DFT results

Calculations on MnInF5 (C2/c) with r2SCAN+U yield an electron band mass of 0.54 m_e.
With r2SCAN+rVV10, we obtain for the barium bismuth oxide Ba$_5$Bi$_3$O (#140) an electron band mass of 1.60 m_e.
Calculations on PaTiI6 (P-31m) with r2SCAN+U+rVV10 yield an electron band mass of 7.10 m_e.
With r2SCAN+rVV10, we obtain for the potassium lithium uranium selenide K$_2$LiUSe$_4$ (#10) an electron band mass of 8.20 m_e.
Calculations on C1 Co1 N2 (#194) with r²SCAN yield an electron band mass of 3.80 m_e.
With HSE06 + SOC, we obtain for the calcium silver phosphide CaAgP (#189) an electron band mass of 0.07 m_e.
Calculations on Cl8 Pt1 S2 (#14) with r2SCAN+rVV10 yield an electron band mass of 2.70 m_e.
Calculations on KSb(SO4)2 (P21/c) with r²SCAN yield an electron band mass of 4.30 m_e.
With r²SCAN, we obtain for O4 S3 Y4 (#38) an electron band mass of 0.41 m_e.
With r²SCAN, we obtain for the yttrium scandium oxide YSc$_3$O$_6$ (#11) an electron band mass of 1.10 m_e.
With r²SCAN, we obtain for Ag1 C3 N3 Rb2 S3 (#14) an electron band mass of 0.99 m_e.
Calculations on Al1 Cu1 O6 Te1 (#102) with r²SCAN yield an electron band mass of 8.00 m_e.
With r2SCAN+U+rVV10, we obtain for the sodium indium vanadium bromide Na$_2$InVBr$_6$ (#1) an electron band mass of 2.90 m_e.
Calculations on K2NaBiF6 (P21/c, monoclinic) with r²SCAN yield an electron band mass of 1.60 m_e.
Calculations on InAl2Sb3 (Cc) with r2SCAN+rVV10 yield an electron band mass of 0.22 m_e.
With r2SCAN+U+rVV10, we obtain for the potassium calcium manganese iodide K$_2$CaMnI$_6$ (#148) an electron band mass of 6.20 m_e.